C4 Ta3 Zr1 (space group No. 11) by DFT (PBE) → density of electronic states g(E) within roughly 0.4 eV on either side of the Fermi level 0.297 states/eV per atom, polycrystalline shear modulus in the Voigt-Reuss-Hill approximation 202.2 GPa, aggregate Young's modulus Y (VRH) 494.4 GPa
C1 Ge1 Si6 (space group No. 6), As replacing Ge (AsGe), substitution level 1/4 by GFN1-xTB (tight binding) → density of electronic states g(E) within roughly 0.4 eV on either side of the Fermi level 0.159 states/eV per atom
Ge1 Hf2 (space group No. 140), neutral Ge-site vacancy (VGe), supercell size: 24 atoms by DFT (PBE) → density of electronic states g(E) within roughly 0.4 eV on either side of the Fermi level 0.563 states/eV per atom
Ga1 Li2 Rh1 (space group No. 119), at a (001) biaxial strain of -3% by DFT (PBEsol) → density of electronic states g(E) within roughly 0.4 eV on either side of the Fermi level 0.322 states/eV per atom
Ni6In2BiSb (space group P2), neutral In vacancy (site 2 of 2), 30-atom cell by DFT (PBEsol) → density of electronic states g(E) within roughly 0.4 eV on either side of the Fermi level 0.698 states/eV per atom
Mo1 Se4 V1 (space group No. 187), Bi replacing Mo (Bi_Mo), substitution level 1/4 by DFT-LDA → density of electronic states g(E) within roughly 0.4 eV on either side of the Fermi level 0.675 states/eV per atom, net spin magnetisation per cell 0.000 Bohr magnetons, largest local spin magnetic moment μ_spin 0.000 Bohr magnetons
C1 Ge5 Si2 (space group No. 156), neutral C on the Si site (CSi) (next to 4 Ge), supercell size: 32 atoms by MS2 → density of electronic states g(E) within roughly 0.4 eV on either side of the Fermi level 0.095 states/eV per atom
ordered In₀.₅Ga₀.₅P (space group No. 166), neutral Ga on the P site (GaP), supercell size: 28 atoms by DFT (PBE) → density of electronic states g(E) within roughly 0.4 eV on either side of the Fermi level 0.318 states/eV per atom